Computed values

1. ScPtZn4 in Pmma, No. 51: r²SCAN field gradient Vzz (Pt) -11.9 ×10²¹ V/m², field gradient's asymmetry (Pt) 0.71
2. LaPd3PtB in P6/mmm: r²SCAN field gradient Vzz (Pt) -18.0 ×10²¹ V/m², field gradient's asymmetry (Pt) 0.00